Computed values

Zn-for-Si substitution at the (131) twin interface in TiSi$_{2}$ with the C54 structure, one solute atom per 0.73 nm², with a the shortest axis and c the longest
functional: RPBE
remark: not checked against measurements
segregation energy from a substitutional site in bulk TiSi2 (negative if bound) (most stable site): -0.46 eV